ZnO:Tl (P63mc, [Tl] = 2.6×10²¹ cm⁻³, 6.25% of Zn sites) (periodic dopants in charge state q = 0, undoped lattice parameters from r2SCAN, w/o SOC) was studied in r2SCAN (remark: not checked against measurements), where its mean energy of the Tl s level in the conduction band (above the valence band edge) equals 1.85 eV, its bottom of the Tl s level in the conduction band (above the valence band edge) equals 1.36 eV, its top of the Tl s level in the conduction band (above the valence band edge) equals 2.12 eV, its filling of the Tl s level in the conduction band equals 37 % and its share on Tl of the Tl s level in the conduction band equals 32 %.